Formula & Symmetry & Case & Method & Remark & Result \\
\hline
Ca2Mg3Y & P4/mmm & Cd substituting for Mg (14-fold site), 1 in 12 & hybrid DFT (HSE06) & - & density of states within about 0.4 eV of the Fermi level 0.718 states/eV per atom \\
TaPt$_{2}$Ni & #59 & - & DFT (PBEsol) & - & bulk modulus 278 GPa \\
Pt3AgZn2 & P4/mmm & neutral Ag-on-Pt antisite (next to 4 Pt and 8 Zn), 24-atom cell & DFT (PBEsol) & - & density of states within about 0.4 eV of the Fermi level 0.285 states/eV per atom \\
KIBr$_{2}$ & #166 & - & DFT (r2SCAN) & - & computed smallest direct gap 2.242 eV \\
Fe$_{3}$Ga$_{2}$ & #166 & - & DFT (PBEsol) & - & lowest optical phonon at the zone centre (negative if imaginary) 160.3 cm⁻¹ \\
Ga4TeS3 & P3m1 & neutral Te-on-Ga antisite (site 4 of 4), 32-atom cell, from the pure elements & r²SCAN+D3(BJ)-ATM & - & formation energy 3.77 eV \\
MgScPtAu & F-43m & (110) surface, 9.2 Å film & DFT (PBEsol) & - & surface energy 1.26 J/m² \\
Cs$_{2}$TcBr$_{6}$ & #225 & - & SCAN+rVV10 & doubtful: it includes the strain energy of another functional's geometry & formation energy -1.35 eV per atom \\
Ru$_{2}$PtGa$_{4}$ & #139 & Ni on the Pt site (NiPt), 1 in 4 & hybrid DFT (HSE06) & - & density of states within about 0.4 eV of the Fermi level 0.278 states/eV per atom \\
Rh$_{5}$Cu$_{2}$ & #71 & - & HSE12 & - & density of states within about 0.4 eV of the Fermi level 0.671 states/eV per atom \\
V$_{4}$Rh$_{5}$ & - & (100)-oriented film, about 8 Å thick ({110} on the underlying cubic axes) & hybrid DFT (HSE06) & - & work function 4.25 eV \\
CaY$_{2}$Ag$_{6}$ & #191 & neutral H interstitial defect (H$_{i}$), 27-atom cell & vdW-DF-cx & - & density of states within about 0.4 eV of the Fermi level 0.562 states/eV per atom \\